At the r2SCAN level, Cu in dilute solid solution in Ti3P-type Ta3Si shows an enthalpy of solution of Cu substituting for Si of 0.32 eV, a ΔH_sol(Cu on Si site) at saturation of 0.60 eV, a change in supercell volume on replacing one silicon atom with copper of -0.4 Å³ and a binding energy E_bind of the Cu–vacancy pair (Cu on the Si sublattice) of 0.03 eV.